Calculated properties

polar orthorhombic (Pca21) ZrO2, (101) film at +3% biaxial strain, uniform polarization reversal through the tetragonal structure by GGA-PBEsol (remark: not checked against measurements; the tetragonal structure is distorted) → polarization switching barrier 7.7 meV per formula unit, Ps along c (ΔP/2) 42.7 μC/cm2
cerium-doped Hf0.5Zr0.5O2 in the polar Pca2_1 phase, Ce on 12.5% of cation sites, (111) film at 0% biaxial strain, one quasi-random Hf14Zr14Ce4O64 cell, lowest unconstrained path found for polarization reversal in 32 formula units by r2SCAN+rVV10 (remark: not checked against measurements) → polarization switching barrier 36.9 meV per formula unit
wurtzite-structure Al0.67Sc0.33N with 16.7% of its cation sites occupied by Y, (0001) film at -1% biaxial strain, one quasi-random Al24Sc16Y8N48 cell, uniform polarization reversal through the layered hexagonal structure by HSE06 on r2SCAN+rVV10 geometries (remark: not checked against measurements) → polarization switching barrier 223.5 meV per formula unit
noncentrosymmetric orthorhombic Pca2₁ polymorph of Hf0.5Zr0.5O2, (101) film at 0% biaxial strain, one quasi-random Hf16Zr16O64 cell, uniform polarization reversal through the tetragonal structure by LDA (remark: not checked against measurements) → polarization switching barrier 58.2 meV per formula unit, Ps along c (ΔP/2) 56.7 μC/cm2
wurtzite Al0.75Sc0.25N with Si on 6.25% of the cation sites and compensating vacancies on 2.08% of the cation sites, (0001) film at -1% biaxial strain, one quasi-random Al32Sc12Si3N48 cell, uniform polarization reversal through the layered hexagonal structure by GGA-PBEsol (remark: not checked against measurements) → polarization switching barrier 308.1 meV per formula unit, relative energy of the reversed state (initial state = 0, dopants not redistributed) -1.9 meV per formula unit, Ps along c (ΔP/2) 121.1 μC/cm2
polar orthorhombic ZrO2 doped with 3.12% Ca (cation-site basis) with both compensating (1.56%) and uncompensated (3.12%) vacancies on the O sites, stress-free, one quasi-random Zr31CaO61 cell, uniform polarization reversal through the tetragonal structure by LDA (remark: not checked against measurements) → polarization switching barrier 31.8 meV per formula unit, relative energy of the reversed state (initial state = 0, dopants not redistributed) 20.4 meV per formula unit, Ps along c (ΔP/2) 50.1 μC/cm2
tin-doped HfO2 in the polar Pca2_1 phase, Sn on 6.25% of cation sites, (111) film at 0% biaxial strain, one quasi-random Hf30Sn2O64 cell, lowest unconstrained path found for polarization reversal in 32 formula units by LDA (remark: not checked against measurements) → polarization switching barrier 54.8 meV per formula unit
polar Pca2₁ phase of HfO2 with 6.25 cat.% Sc and compensating vacancies on 1.56% of O sites, (001) film at -2% biaxial strain, one quasi-random Hf30Sc2O63 cell, uniform polarization reversal with oxygen crossing the cation planes, through Pbcm by r2SCAN+rVV10 (remark: not checked against measurements) → polarization switching barrier 146.1 meV per formula unit, relative energy of the reversed state (initial state = 0, dopants not redistributed) 1.7 meV per formula unit, Ps along c (ΔP/2) 66.6 μC/cm2